Crystal	Symmetry	System	Theory	Remark	Work function [eV]
TaMoS$_4$	-	$\mathrm{P_{S}}$ center (next to 1 Mo and 2 Ta) in a sheet, x_P = 12.5%	DFT (r2SCAN)	doubtful	6.10
ZnSiCS	R3m, no. 160	two-dimensional crystal, layer count 1	PBE+D4	doubtful	3.76
WP	-	thin (100)-oriented layer, ≈9 Å thick, P → N substitution at the outermost P sites	PW91	-	4.77
V$_2$AlC MAX phase	-	(10-10) slab, 12.6-Å-thick slab	DFT (r2SCAN)	-	3.88
ReVS3Te	Pmn2_1, #31	two-dimensional crystal, 2 layers	PBE+D3(BJ)	doubtful	3.78
AuIn$_4$	Ccce, no. 68	(110) slab, 11.1-Å-thick slab	WC	-	4.10
TaNbC2	P-6m2	(11-20) surface, 6.0 Å film	DFT (LDA)	-	4.05
AuZr$_2$	I4/mmm, no. 139	(001) slab, 11.4-Å-thick slab	DFT-PBE	-	4.08
η2-AlCu	C2/m, no. 12	(100) slab, 5.9-Å-thick slab	DFT-PBEsol	-	4.29
PtNiGeSi	Pmn2$_1$, no. 31	(100) slab, 7.1-Å-thick slab	DFT-PBEsol	-	4.82
Fe2NiO3	I4/mmm	(001) surface, 13.0 Å film	DFT-PBE	-	3.93
CaPd$_2$As$_2$	-	thin (100)-oriented layer, thickness: approx. 9 Å, indexing: ordered cell	DFT (r2SCAN)	-	4.16
ordered PtCd$_{0.5}$Zn$_{0.5}$	P4/mmm, no. 123	(110) slab, 6.1-Å-thick slab	DFT (LDA)	-	4.76
CdSnS$_2$	R3m, no. 160	two-dimensional crystal, 3-layer	PBE+D3(BJ)	doubtful	4.46
TiPtSiGe	Pmc21	(010) surface, 6.5 Å film	DFT (r2SCAN)	-	4.80
rammelsbergite (NiAs2)	Pnnm	(010) surface, 11.5 Å film	DFT (r2SCAN)	-	4.99